First-principles data

Formula & Symmetry & System & Theory & Remark & Result \\
\hline
SrMgYWO6 & #8 & same cell size and shape as CaMgYWO6 & TM & - & density of electronic states g(E) within roughly 0.2 eV on either side of the Fermi level 0.538 states/eV per atom \\
W3Nb & #25 & - & r2SCAN+rVV10+SOC & doubtful & density of electronic states g(E) within roughly 0.2 eV on either side of the Fermi level 0.683 states/eV per atom \\
AuIn2 & #15 & - & DFT-HSE06 & - & density of electronic states g(E) within roughly 0.2 eV on either side of the Fermi level 0.307 states/eV per atom \\
LaPtSb & #109 & - & DFT-HSE06 & - & density of electronic states g(E) within roughly 0.2 eV on either side of the Fermi level 0.397 states/eV per atom \\
CMo2 & #164 & -1.5% biaxial strain parallel to (10-10) & r2SCAN+rVV10 & - & density of electronic states g(E) within roughly 0.2 eV on either side of the Fermi level 0.445 states/eV per atom; average vF 6.736 10⁵ m/s; strain energy per atom 10.49 meV atom⁻¹; ⟨σ∥⟩ (tension positive) -9.239 GPa \\
hexagonal vanadium diboride & - & [0001] axis strained uniaxially by -1.5% & DFT (LDA) & - & density of electronic states g(E) within roughly 0.2 eV on either side of the Fermi level 0.374 states/eV per atom; average vF 5.231 10⁵ m/s; strain energy per atom 2.578 meV atom⁻¹; σ (uniaxial, tension positive) -7.453 GPa \\
Cu2AgZn & #99 & - & DFT-HSE06 & - & density of electronic states g(E) within roughly 0.2 eV on either side of the Fermi level 0.236 states/eV per atom; average vF 12.87 10⁵ m/s \\
AuInSn & #129 & - & MS0 & - & density of electronic states g(E) within roughly 0.2 eV on either side of the Fermi level 0.333 states/eV per atom \\
BaRhCu2 & #160 & - & SCAN & - & density of electronic states g(E) within roughly 0.2 eV on either side of the Fermi level 0.453 states/eV per atom; average vF 5.563 10⁵ m/s \\
Hf2VAu & P4/mmm & - & HSE12s & - & density of electronic states g(E) within roughly 0.2 eV on either side of the Fermi level 0.766 states/eV per atom; average vF 3.920 10⁵ m/s; Voigt–Reuss–Hill shear modulus 40.92 GPa; Young's modulus E in the Hill approximation 111.9 GPa; elastic stiffness constant C11 190.3 GPa; elastic stiffness constant C12 124.5 GPa \\
ZrNbMoPd & #216 & - & DFT-HSE06 & - & density of electronic states g(E) within roughly 0.2 eV on either side of the Fermi level 0.693 states/eV per atom; average vF 4.181 10⁵ m/s; Voigt–Reuss–Hill shear modulus 67.12 GPa; Young's modulus E in the Hill approximation 180.0 GPa; elastic stiffness constant C11 276.3 GPa; elastic stiffness constant C12 144.7 GPa \\
La2SbSe & #123 & - & DFT-PBEsol & - & density of electronic states g(E) within roughly 0.2 eV on either side of the Fermi level 0.441 states/eV per atom; average vF 5.958 10⁵ m/s; Voigt–Reuss–Hill shear modulus 35.06 GPa; Young's modulus E in the Hill approximation 89.27 GPa; elastic stiffness constant C11 109.2 GPa; elastic stiffness constant C12 70.01 GPa \\
CuNb2S5O & #1 & [010] axis strained uniaxially by +4.5% & HSE12s & - & density of electronic states g(E) within roughly 0.2 eV on either side of the Fermi level 0.230 states/eV per atom; strain energy per atom 6.605 meV atom⁻¹; σ (uniaxial, tension positive) 2.171 GPa \\
Ta2PtAl3 & #166 & - & AM05 & - & density of electronic states g(E) within roughly 0.2 eV on either side of the Fermi level 0.438 states/eV per atom \\
Pd4GeSi & #99 & same cell size and shape as Ni4GeSi & r2SCAN+rVV10 & - & density of electronic states g(E) within roughly 0.2 eV on either side of the Fermi level 0.107 states/eV per atom \\
VFe4Pd & #216 & same cell size and shape as NbFe4Pd & DFT-r2SCAN & doubtful & density of electronic states g(E) within roughly 0.2 eV on either side of the Fermi level 0.601 states/eV per atom; spin polarization near EF -56.81 %; maximum local spin moment 2.792 μ_B \\
NbW5V2 & #139 & - & DFT-r2SCAN & - & density of electronic states g(E) within roughly 0.2 eV on either side of the Fermi level 0.527 states/eV per atom \\
TaNbCN & #31 & - & mBEEF & - & density of electronic states g(E) within roughly 0.2 eV on either side of the Fermi level 0.347 states/eV per atom \\
RbSrMg4 & #216 & same cell size and shape as BaSrMg4 & DFT-HSE06 & doubtful & density of electronic states g(E) within roughly 0.2 eV on either side of the Fermi level 0.780 states/eV per atom \\
C54 titanium disilicide & #70 & -2.4% biaxial strain parallel to (001) & DFT-PBEsol & - & density of electronic states g(E) within roughly 0.2 eV on either side of the Fermi level 0.364 states/eV per atom; strain energy per atom 18.86 meV atom⁻¹; ⟨σ∥⟩ (tension positive) -9.796 GPa \\
Ag3Sn4 & R-3m & - & DFT-HSE06 & - & density of electronic states g(E) within roughly 0.2 eV on either side of the Fermi level 0.415 states/eV per atom \\
Sc3GeSe2 & #71 & [100] axis strained uniaxially by +3% & DFT (LDA) & - & density of electronic states g(E) within roughly 0.2 eV on either side of the Fermi level 0.332 states/eV per atom; strain energy per atom 6.363 meV atom⁻¹; σ (uniaxial, tension positive) 3.502 GPa \\
TiF & R-3m & +2% biaxial strain in the (0001) plane, other dimensions held & DFT (LDA) & doubtful: the average over energy may be far from the value at the Fermi level itself, and can even change the other way & density of electronic states g(E) within roughly 0.2 eV on either side of the Fermi level 0.407 states/eV per atom; average vF 1.219 10⁵ m/s \\
K2TaRuO6 & #225 & - & TPSS & doubtful: the cells may be in different spin or electronic states, so their differences needn't come from the stated change & density of electronic states g(E) within roughly 0.2 eV on either side of the Fermi level 0.334 states/eV per atom \\
AuAlS2 & I4/mcm & on the lattice of InAlS2 & DFT-r2SCAN & - & density of electronic states g(E) within roughly 0.2 eV on either side of the Fermi level 0.164 states/eV per atom \\
SnSTe & C2/m & - & rev-vdW-DF2 & - & density of electronic states g(E) within roughly 0.2 eV on either side of the Fermi level 0.208 states/eV per atom \\
AgIn & P21/m & - & DFT-HSE06 & - & density of electronic states g(E) within roughly 0.2 eV on either side of the Fermi level 0.263 states/eV per atom; average vF 11.64 10⁵ m/s \\
BeMn3Se4 & #160 & - & SOGGA & not the ground state & density of electronic states g(E) within roughly 0.2 eV on either side of the Fermi level 0.277 states/eV per atom; spin polarization near EF -73.23 %; maximum local spin moment 4.349 μ_B \\
MnPd5P & #123 & same cell size and shape as MnNi5P & DFT-HSE06 & - & density of electronic states g(E) within roughly 0.2 eV on either side of the Fermi level 0.170 states/eV per atom; spin polarization near EF 42.76 %; maximum local spin moment 4.185 μ_B \\
Ti3Pd & Pm-3n & - & DFT-HSE06 & - & density of electronic states g(E) within roughly 0.2 eV on either side of the Fermi level 0.683 states/eV per atom \\
Si2GeSn & #160 & at 4 GPa & WC & - & density of electronic states g(E) within roughly 0.2 eV on either side of the Fermi level 0.103 states/eV per atom \\
Mo5PtAl2 & P-4m2 & - & vdW-DF2 & - & density of electronic states g(E) within roughly 0.2 eV on either side of the Fermi level 0.760 states/eV per atom \\